At the r2SCAN level, V_O near the a-HfO₂/a-Al₂O₃ interface (distance to interface 1 = 5.0 Å, in a-Al₂O₃, Al coordination number 3) (remark: one site in one model; shallow levels aren't counted; includes a wider rearrangement of the stack; a lower state of another sort isn't counted; a lower structure may be missing) shows a stable charge with the Fermi level at the VBM of amorphous HfO2 of 2 e and a stable charge with the Fermi level at the CBM of amorphous HfO2 of 0.00 e.